Crystal & Space group & Theory & Unscreened plasma energy of free electrons [eV] & Least unscreened plasma energy over polarisations [eV] & Lowest plasmon [eV] & Sunlight absorbed by an opaque piece [%] & Daylight through a 10 nm film [%] & Width of hyperbolic range [eV] \\
\hline
La$_2$Ru$_3$ & Cmce & r2SCAN meta-GGA & 2.78 & 1.05 & 9.97 & 39 & 15 & 0.00 \\